{"compound": "Ca₂CoNiN₂", "space_group": "Pmmm", "system": "Os_Co defect, 1 in 4", "method": "r²SCAN", "spin polarisation near the Fermi level [%]": -29.87, "largest spin moment on one atom [μB]": 1.827}
{"compound": "CrIr", "space_group": "P4/mmm", "system": "(110) surface, 16.8 Å film", "method": "GGA-PBEsol", "remark": "doubtful", "spin polarisation near the Fermi level [%]": 6.48, "largest spin moment on one atom [μB]": 2.086}
{"compound": "Fe₂Co", "space_group": "P6̄m2", "system": "Ni_Co defect, 25% Ni", "method": "r²SCAN", "spin polarisation near the Fermi level [%]": -72.13, "largest spin moment on one atom [μB]": 2.642}
{"compound": "LaV₂Si₂C", "space_group": "P4/mmm", "system": "Vac_V⁰ defect, 24-atom cell", "method": "HSEsol", "spin polarisation near the Fermi level [%]": -4.52, "net spin moment of the cell [μB]": 5.387, "largest spin moment on one atom [μB]": 0.805}
{"compound": "Ba", "system": "(0001)-oriented film, about 14 Å thick, with Eu for the outermost Ba", "method": "r²SCAN", "spin polarisation near the Fermi level [%]": 36.41, "largest spin moment on one atom [μB]": 6.754}
{"compound": "L12 MnPt₃", "system": "Fe_Mn defect, 1 in 8", "method": "GGA-PBEsol", "spin polarisation near the Fermi level [%]": 26.43, "net spin moment of the cell [μB]": 33.92, "largest spin moment on one atom [μB]": 3.807}
{"compound": "Ti₂V₂C₃(0 0 1) slab", "space_group": "C2/m", "system": "14.8 Å film", "method": "HSE12s", "spin polarisation near the Fermi level [%]": 38.18, "largest spin moment on one atom [μB]": 1.269}
{"compound": "TiAg₂Al(1 1 0) slab", "space_group": "P4/mmm", "system": "4.2 Å film", "method": "r2SCAN+rVV10", "remark": "doubtful", "spin polarisation near the Fermi level [%]": -1.21}